Calculated properties

Compound	Case	Functional	Remark	Result
Si on the Hf sublattice paired with a missing O atom at the 180° ferroelectric domain wall on (010) in polar orthorhombic (Pca2₁) HfO2	wall: locally Pbca with tetragonal pattern reversed and polar layers in register, charge: 0, defect positions: (0, 0, 0) and (0.25, -0.25, -0.25) in nonpolar parent cell, site: O (CN 3), wall area per complex: 53 Å², wall motion: O crosses cation plane	LDA on r2SCAN+rVV10 geometries	not checked against measurements; the defect partly reverses its neighbours; a lower path may be missing	domain-wall step barrier through the defect, easier direction 0.403 eV; ΔE‡ of the domain-wall step through the defect, harder direction 0.877 eV; largest overall uphill energy for the domain wall to get past the defect, easier of the two directions 1.275 eV; overall energy barrier for the domain wall to pass the defect, harder direction 1.385 eV
F in place of O at the 180° domain wall on (100) in tetragonal PbTiO3	with a and b clamped to SrTiO3, charge +1, defect at (0.5, 0, 0.5) of the non-polar parent's cell, one defect per 65 Å² of wall, wall moving held flat	r2SCAN+rVV10	not checked against measurements; uncorrected for its images' field, which can attract the wall	domain-wall step barrier through the defect, easier direction 0.430 eV; ΔE‡ of the domain-wall step through the defect, harder direction 0.430 eV; largest overall uphill energy for the domain wall to get past the defect, easier of the two directions 0.430 eV; overall energy barrier for the domain wall to pass the defect, harder direction 0.430 eV
Al in place of Hf paired with a vacancy of O at the 180° domain wall on (010) in polar orthorhombic (Pca21) HfO2	with the tetragonal pattern kept and the polar layers in register, charge +1, defect at (0, 0, 0) and (0.25, -0.25, -0.25) of the non-polar parent's cell, 3-fold O site, one defect per 53 Å² of wall, wall moving with oxygen staying in its cation tetrahedron	PBEsol on r2SCAN+rVV10 geometries	not checked against measurements; uncorrected for its images' field, which can attract the wall	domain-wall step barrier through the defect, easier direction 0.064 eV; ΔE‡ of the domain-wall step through the defect, harder direction 0.116 eV; largest overall uphill energy for the domain wall to get past the defect, easier of the two directions 0.525 eV; overall energy barrier for the domain wall to pass the defect, harder direction 0.561 eV
Er in place of Hf at the 180° domain wall on (010) in polar orthorhombic (Pca21) Hf0.5Zr0.5O2	with the tetragonal pattern reversed and the polar layers in register, which is locally Pbca, cations ordered in planes that alternate along c, charge -1, defect at (0, 0, 0) of the non-polar parent's cell, one defect per 53 Å² of wall, wall moving with oxygen crossing the cation plane	PBEsol on r2SCAN+rVV10 geometries	not checked against measurements; uncorrected for its images' field, which can attract the wall	domain-wall step barrier through the defect, easier direction 0.810 eV; ΔE‡ of the domain-wall step through the defect, harder direction 0.846 eV; largest overall uphill energy for the domain wall to get past the defect, easier of the two directions 0.810 eV; overall energy barrier for the domain wall to pass the defect, harder direction 0.846 eV
O-bound H⁺ at the 180° DW on (100) in o-Hf0.5Zr0.5O2 (Pca2_1)	with the tetragonal pattern reversed and the polar layers in register, cations ordered in planes that alternate along c, charge +1, defect at (0.25, 0.75, 0.25) of the non-polar parent's cell, 3-fold O site, one defect per 51 Å² of wall, wall moving with oxygen crossing the cation plane	HSE06 on r2SCAN+rVV10 geometries	not checked against measurements; uncorrected for its images' field, which can attract the wall	domain-wall step barrier through the defect, easier direction 0.011 eV; ΔE‡ of the domain-wall step through the defect, harder direction 0.240 eV; largest overall uphill energy for the domain wall to get past the defect, easier of the two directions 0.488 eV; overall energy barrier for the domain wall to pass the defect, harder direction 0.500 eV
F_O at the 180° (11-20) DW in R3c-LiNbO3	Y wall, defect charge +1, fractional position (0.625, 0.875, 0.25) in the non-polar parent's rhombohedral cell, areal density one defect per 82 Å²	HSE06 on r2SCAN+rVV10 geometries	not checked against measurements; uncorrected for its images' field, which can attract the wall	domain-wall step barrier through the defect, easier direction 0.097 eV; ΔE‡ of the domain-wall step through the defect, harder direction 0.220 eV; largest overall uphill energy for the domain wall to get past the defect, easier of the two directions 0.426 eV; overall energy barrier for the domain wall to pass the defect, harder direction 0.446 eV
N_O at the 180° (11-20) DW in R3c-LiNbO3	Y wall, defect charge -1, fractional position (0.625, 0.875, 0.25) in the non-polar parent's rhombohedral cell, areal density one defect per 82 Å²	r2SCAN+rVV10	not checked against measurements; uncorrected for its images' field, which can attract the wall	domain-wall step barrier through the defect, easier direction 0.137 eV; ΔE‡ of the domain-wall step through the defect, harder direction 0.249 eV; largest overall uphill energy for the domain wall to get past the defect, easier of the two directions 0.221 eV; overall energy barrier for the domain wall to pass the defect, harder direction 0.254 eV
Mg in place of Al at the 180° domain wall on (21-30) in wurtzite AlN	an IDB* with a kink every 2½ cells, whose step moves those kinks, at +2% biaxial strain across the polar axis, charge -1, one defect per 82 Å² of wall	HSE06 on r2SCAN+rVV10 geometries	not checked against measurements; uncorrected for its images' field, which can attract the wall	domain-wall step barrier through the defect, easier direction 0.708 eV; ΔE‡ of the domain-wall step through the defect, harder direction 0.714 eV; largest overall uphill energy for the domain wall to get past the defect, easier of the two directions 0.923 eV; overall energy barrier for the domain wall to pass the defect, harder direction 0.994 eV
O vacancy at the 180° domain wall on (100) in polar orthorhombic (Pca2₁) Hf0.5Zr0.5O2	tetragonal distortion in phase across the boundary, polar layers not offset, cation planes alternating along the c axis, net charge 0, defect at nonpolar parent coordinates (0.25, 0.25, 0.25), O site of coordination number 4, 51 Å² of boundary per defect, boundary motion with O confined to its cation tetrahedron	LDA on r2SCAN+rVV10 geometries	not checked against measurements; the fixed cell favours places midway through a step; depends on the cell's width	domain-wall step barrier through the defect, easier direction 0.246 eV; ΔE‡ of the domain-wall step through the defect, harder direction 0.277 eV; largest overall uphill energy for the domain wall to get past the defect, easier of the two directions 0.354 eV; overall energy barrier for the domain wall to pass the defect, harder direction 0.407 eV
wz-ZnO with V_O at the 180° DW on (10-10)	zigzag inversion domain boundary (IDB*), charge state q = +2, one defect per 101 Å² of wall, planar wall motion	r2SCAN+rVV10	not checked against measurements; uncorrected for its images' field, which can attract the wall	domain-wall step barrier through the defect, easier direction 0.851 eV; ΔE‡ of the domain-wall step through the defect, harder direction 1.345 eV; largest overall uphill energy for the domain wall to get past the defect, easier of the two directions 1.788 eV; overall energy barrier for the domain wall to pass the defect, harder direction 1.889 eV
180° domain wall on (100) in ferroelectric orthorhombic Pca2_1 HfO2 with N substituted for O at the wall	with the tetragonal pattern reversed and the polar layers in register, charge -1, defect at (0.25, 0.25, 0.25) of the non-polar parent's cell, 4-fold O site, one defect per 51 Å² of wall, wall moving with oxygen crossing the cation plane	r2SCAN on r2SCAN+rVV10 geometries	not checked against measurements; uncorrected for its images' field, which can attract the wall	domain-wall step barrier through the defect, easier direction 0.047 eV; ΔE‡ of the domain-wall step through the defect, harder direction 0.183 eV; largest overall uphill energy for the domain wall to get past the defect, easier of the two directions 0.252 eV; overall energy barrier for the domain wall to pass the defect, harder direction 0.253 eV
Ta in place of Hf paired with N in place of O at the 180° domain wall on (010) in polar orthorhombic (Pca21) HfO2	wall: locally Pbca with tetragonal pattern reversed and polar layers in register, charge: 0, defect positions: (0, 0, 0) and (0.25, -0.25, 0.25) in nonpolar parent cell, site: O (CN 3), wall area per complex: 53 Å², wall motion: O crosses cation plane	HSE06 on r2SCAN+rVV10 geometries	not checked against measurements	domain-wall step barrier through the defect, easier direction 0.944 eV; ΔE‡ of the domain-wall step through the defect, harder direction 1.055 eV; largest overall uphill energy for the domain wall to get past the defect, easier of the two directions 1.022 eV; overall energy barrier for the domain wall to pass the defect, harder direction 1.055 eV; domain-wall motion barrier without the defect, for the same wall area 0.930 eV
N in place of O at the 180° domain wall on (100) in tetragonal BaTiO3	with a and b clamped to SrTiO3, charge -1, defect at (0.5, 0.5, 0) of the non-polar parent's cell, one defect per 65 Å² of wall, wall moving held flat	HSE06 on r2SCAN+rVV10 geometries	not checked against measurements; uncorrected for its images' field, which can attract the wall; may not be converged with the cell's length	domain-wall step barrier through the defect, easier direction 0.396 eV; ΔE‡ of the domain-wall step through the defect, harder direction 0.397 eV; largest overall uphill energy for the domain wall to get past the defect, easier of the two directions 0.420 eV; overall energy barrier for the domain wall to pass the defect, harder direction 0.421 eV
180° domain wall on (010) in ferroelectric orthorhombic Pca2_1 HfO2 with F substituted for O at the wall	defect of charge +1 at the 3-coordinated O site (0.25, 0.75, 0.25) in paraelectric parent coordinates, one per 53 Å² of Pbca-like wall, tetragonal pattern inverted, polar layers unshifted, oxygen traversing the cation plane as the wall advances	HSE06 on r2SCAN+rVV10 geometries	not checked against measurements; uncorrected for its images' field, which can attract the wall	domain-wall step barrier through the defect, easier direction 0.959 eV; ΔE‡ of the domain-wall step through the defect, harder direction 1.027 eV; largest overall uphill energy for the domain wall to get past the defect, easier of the two directions 1.057 eV; overall energy barrier for the domain wall to pass the defect, harder direction 1.058 eV
180° domain wall on (010) in ferroelectric orthorhombic Pca2_1 Hf0.5Zr0.5O2 with N substituted for O at the wall	with tetragonal displacements inverted across the wall and no slip of the polar layers, giving local Pbca order, alternating cation planes normal to c, charge state -1, 3-fold coordinated oxygen site at (0.25, 0.75, 0.25) in reduced coordinates of the nonpolar parent, 53 Å² of wall per defect, wall motion taking oxygen across the cation plane	PBEsol on r2SCAN+rVV10 geometries	not checked against measurements; uncorrected for its images' field, which can attract the wall	domain-wall step barrier through the defect, easier direction 0.729 eV; ΔE‡ of the domain-wall step through the defect, harder direction 0.777 eV; largest overall uphill energy for the domain wall to get past the defect, easier of the two directions 0.774 eV; overall energy barrier for the domain wall to pass the defect, harder direction 0.806 eV
Ti-site Fe dopant–oxygen vacancy complex at the 180° (100) domain wall in tetragonal PbTiO3	SrTiO3-clamped a and b, pair at (0.5, 0.5, 0.5) and (0, 0.5, 0.5) of nonpolar parent cell, total charge +1, DW area 65 Å²/pair, moving DW kept flat	r2SCAN+rVV10	not checked against measurements; uncorrected for its images' field, which can attract the wall	domain-wall step barrier through the defect, easier direction 0.085 eV; ΔE‡ of the domain-wall step through the defect, harder direction 0.338 eV; largest overall uphill energy for the domain wall to get past the defect, easier of the two directions 0.653 eV; overall energy barrier for the domain wall to pass the defect, harder direction 0.654 eV
180° domain wall on (100) in ferroelectric orthorhombic Pca2_1 HfO2 with Y substituted for Hf at the wall	defect at (0, 0, 0) of the nonpolar prototype cell, charge state -1, one per 51 Å² of a wall that preserves the tetragonal pattern and polar-layer registry and moves with each O staying in its cation tetrahedron	HSE06 on r2SCAN+rVV10 geometries	not checked against measurements; the fixed cell favours places midway through a step; depends on the cell's width; uncorrected for its images' field, which can attract the wall	domain-wall step barrier through the defect, easier direction 0.067 eV; ΔE‡ of the domain-wall step through the defect, harder direction 0.070 eV; largest overall uphill energy for the domain wall to get past the defect, easier of the two directions 0.410 eV; overall energy barrier for the domain wall to pass the defect, harder direction 0.413 eV
wurtzite AlN with Zn replacing Al at the 180° domain wall on (11-20)	armchair inversion domain boundary, supercell charge -1, wall cross-section 107 Å² per defect, wall advancing without bending	r2SCAN on r2SCAN+rVV10 geometries	not checked against measurements; uncorrected for its images' field, which can attract the wall	domain-wall step barrier through the defect, easier direction 1.969 eV; ΔE‡ of the domain-wall step through the defect, harder direction 1.969 eV; largest overall uphill energy for the domain wall to get past the defect, easier of the two directions 2.120 eV; overall energy barrier for the domain wall to pass the defect, harder direction 2.120 eV
vacancy of O at the 180° domain wall on (11-20) in R3c LiNbO3	Y wall, defect charge +2, fractional position (0.25, 0.625, 0.875) in the non-polar parent's rhombohedral cell, areal density one defect per 82 Å²	HSE06 on r2SCAN+rVV10 geometries	not checked against measurements; uncorrected for its images' field, which can attract the wall	domain-wall step barrier through the defect, easier direction 0.197 eV; ΔE‡ of the domain-wall step through the defect, harder direction 0.225 eV; largest overall uphill energy for the domain wall to get past the defect, easier of the two directions 0.291 eV; overall energy barrier for the domain wall to pass the defect, harder direction 0.326 eV
Gd on the Hf sublattice paired with a missing O atom at the 180° ferroelectric domain wall on (010) in polar orthorhombic (Pca2₁) Hf0.5Zr0.5O2	tetragonal distortion in antiphase across a Pbca-like boundary, polar layers not offset, cation planes alternating along the c axis, net charge +1, pair at nonpolar parent coordinates (0, 0, 0) and (0.25, -0.25, -0.25), O site of coordination number 3, 53 Å² of boundary per pair, boundary motion with O traversing the cation plane	r2SCAN+rVV10	not checked against measurements; the defect partly reverses its neighbours; the defect changes its form as the wall passes; a layer can be half reversed, so the wall's places are only nominal; the defect's form is only metastable; a well on the path isn't counted; uncorrected for its images' field, which can attract the wall	domain-wall step barrier through the defect, easier direction 1.012 eV; ΔE‡ of the domain-wall step through the defect, harder direction 1.223 eV; largest overall uphill energy for the domain wall to get past the defect, easier of the two directions 1.284 eV; overall energy barrier for the domain wall to pass the defect, harder direction 1.541 eV
O-bound H⁺ at the 180° DW on (100) in o-HfO2 (Pca2_1)	with the tetragonal pattern reversed and the polar layers in register, charge +1, defect at (0.25, 0.75, 0.25) of the non-polar parent's cell, 3-fold O site, one defect per 51 Å² of wall, wall moving with oxygen crossing the cation plane	r2SCAN+rVV10	not checked against measurements; uncorrected for its images' field, which can attract the wall	domain-wall step barrier through the defect, easier direction 0.005 eV; ΔE‡ of the domain-wall step through the defect, harder direction 0.222 eV; largest overall uphill energy for the domain wall to get past the defect, easier of the two directions 0.452 eV; overall energy barrier for the domain wall to pass the defect, harder direction 0.461 eV
Al on the Hf sublattice paired with a missing O atom at the 180° ferroelectric domain wall on (110) in polar orthorhombic (Pca2₁) Hf0.5Zr0.5O2	with the tetragonal pattern reversed and the polar layers in register, cations ordered in planes that alternate along c, charge +1, defect at (0, 0, 0) and (0.25, -0.25, 0.25) of the non-polar parent's cell, 3-fold O site, one defect per 74 Å² of wall, wall moving with oxygen crossing the cation plane	HSE06 on r2SCAN+rVV10 geometries	not checked against measurements; depends on the cell's width; an upper bound; uncorrected for its images' field, which can attract the wall	domain-wall step barrier through the defect, easier direction 0.173 eV; ΔE‡ of the domain-wall step through the defect, harder direction 0.852 eV; largest overall uphill energy for the domain wall to get past the defect, easier of the two directions 1.020 eV; overall energy barrier for the domain wall to pass the defect, harder direction 1.020 eV
a vacancy of O at the 180° domain wall on (100) in polar orthorhombic (Pca21) HfO2	with the tetragonal pattern kept and the polar layers in register, charge 0, defect at (0.25, 0.75, 0.25) of the non-polar parent's cell, 3-fold O site, one defect per 51 Å² of wall, wall moving with oxygen staying in its cation tetrahedron	r2SCAN on r2SCAN+rVV10 geometries	not checked against measurements; the fixed cell favours places midway through a step; depends on the cell's width	domain-wall step barrier through the defect, easier direction 0.104 eV; ΔE‡ of the domain-wall step through the defect, harder direction 0.106 eV; largest overall uphill energy for the domain wall to get past the defect, easier of the two directions 0.430 eV; overall energy barrier for the domain wall to pass the defect, harder direction 0.448 eV
Si in place of Al paired with C in place of N at the 180° domain wall on (21-30) in wurtzite AlN	an IDB* with a kink every 2½ cells, whose step moves those kinks, charge 0, defect at (0.333, 0.667, 0) and (0.333, 0.667, -0.5) of the non-polar parent's cell, one defect per 82 Å² of wall	LDA on r2SCAN+rVV10 geometries	not checked against measurements	domain-wall step barrier through the defect, easier direction 0.440 eV; ΔE‡ of the domain-wall step through the defect, harder direction 1.120 eV; largest overall uphill energy for the domain wall to get past the defect, easier of the two directions 1.148 eV; overall energy barrier for the domain wall to pass the defect, harder direction 1.931 eV; domain-wall motion barrier without the defect, for the same wall area 0.976 eV
Mg in place of Ti paired with a vacancy of O at the 180° domain wall on (100) in tetragonal PbTiO3	with a and b clamped to SrTiO3, charge 0, defect at (0.5, 0.5, 0.5) and (0.5, 0, 0.5) of the non-polar parent's cell, one defect per 65 Å² of wall, wall moving held flat	PBEsol on r2SCAN+rVV10 geometries	not checked against measurements	domain-wall step barrier through the defect, easier direction 0.123 eV; ΔE‡ of the domain-wall step through the defect, harder direction 0.124 eV; largest overall uphill energy for the domain wall to get past the defect, easier of the two directions 0.755 eV; overall energy barrier for the domain wall to pass the defect, harder direction 0.756 eV; domain-wall motion barrier without the defect, for the same wall area 0.317 eV
180° domain wall on (100) in ferroelectric orthorhombic Pca2_1 HfO2 with La substituted for Hf at the wall	with the tetragonal pattern reversed and the polar layers in register, charge -1, defect at (0, 0, 0) of the non-polar parent's cell, one defect per 51 Å² of wall, wall moving with oxygen crossing the cation plane	LDA on r2SCAN+rVV10 geometries	not checked against measurements; uncorrected for its images' field, which can attract the wall	domain-wall step barrier through the defect, easier direction 0.038 eV; ΔE‡ of the domain-wall step through the defect, harder direction 0.282 eV; largest overall uphill energy for the domain wall to get past the defect, easier of the two directions 0.551 eV; overall energy barrier for the domain wall to pass the defect, harder direction 0.593 eV
wurtzite AlN with Ga replacing Al at the 180° domain wall on (11-20)	armchair inversion domain boundary, supercell charge 0, wall cross-section 107 Å² per defect, wall advancing without bending	r2SCAN+rVV10	not checked against measurements	domain-wall step barrier through the defect, easier direction 2.046 eV; ΔE‡ of the domain-wall step through the defect, harder direction 2.046 eV; largest overall uphill energy for the domain wall to get past the defect, easier of the two directions 2.163 eV; overall energy barrier for the domain wall to pass the defect, harder direction 2.163 eV; domain-wall motion barrier without the defect, for the same wall area 2.042 eV
wurtzite AlN with Sn replacing Al at the 180° domain wall on (10-10)	zigzag inversion domain boundary (IDB*), charge state q = +1, one defect per 93 Å² of wall, planar wall motion	r2SCAN+rVV10	not checked against measurements; uncorrected for its images' field, which can attract the wall	domain-wall step barrier through the defect, easier direction 3.009 eV; ΔE‡ of the domain-wall step through the defect, harder direction 3.086 eV; largest overall uphill energy for the domain wall to get past the defect, easier of the two directions 3.219 eV; overall energy barrier for the domain wall to pass the defect, harder direction 3.234 eV
Si in place of Hf at the 180° domain wall on (110) in polar orthorhombic (Pca21) Hf0.5Zr0.5O2	with the tetragonal pattern reversed and the polar layers in register, cations ordered in planes that alternate along c, charge 0, defect at (0.5, 0.5, 0) of the non-polar parent's cell, one defect per 74 Å² of wall, wall moving with oxygen crossing the cation plane	r2SCAN+rVV10	not checked against measurements; depends on the cell's width; a well on the path isn't counted	domain-wall step barrier through the defect, easier direction 0.320 eV; ΔE‡ of the domain-wall step through the defect, harder direction 0.574 eV; largest overall uphill energy for the domain wall to get past the defect, easier of the two directions 0.620 eV; overall energy barrier for the domain wall to pass the defect, harder direction 0.953 eV
O in place of N at the 180° domain wall on (10-10) in wurtzite AlN	the zigzag inversion boundary IDB*, charge +1, one defect per 93 Å² of wall, wall moving held flat	r2SCAN on r2SCAN+rVV10 geometries	not checked against measurements; uncorrected for its images' field, which can attract the wall	domain-wall step barrier through the defect, easier direction 2.919 eV; ΔE‡ of the domain-wall step through the defect, harder direction 3.133 eV; largest overall uphill energy for the domain wall to get past the defect, easier of the two directions 3.248 eV; overall energy barrier for the domain wall to pass the defect, harder direction 3.283 eV
wz-AlN with V_N at the 180° DW on (21-30)	IDB* model, kink interval 2½ cells, step mechanism: kink motion, charge: +3, wall area per defect: 123 Å²	r2SCAN+rVV10	not checked against measurements; uncorrected for its images' field, which can attract the wall	domain-wall step barrier through the defect, easier direction 0.272 eV; ΔE‡ of the domain-wall step through the defect, harder direction 0.273 eV; largest overall uphill energy for the domain wall to get past the defect, easier of the two directions 2.039 eV; overall energy barrier for the domain wall to pass the defect, harder direction 2.421 eV
Sn in place of Ti at the 180° domain wall on (100) in tetragonal PbTiO3	with a and b clamped to SrTiO3, charge 0, defect at (0.5, 0.5, 0.5) of the non-polar parent's cell, one defect per 65 Å² of wall, wall moving held flat	HSE06 on r2SCAN+rVV10 geometries	not checked against measurements; may not be converged with the cell's length	domain-wall step barrier through the defect, easier direction 0.256 eV; ΔE‡ of the domain-wall step through the defect, harder direction 0.257 eV; largest overall uphill energy for the domain wall to get past the defect, easier of the two directions 0.537 eV; overall energy barrier for the domain wall to pass the defect, harder direction 0.539 eV; domain-wall motion barrier without the defect, for the same wall area 0.402 eV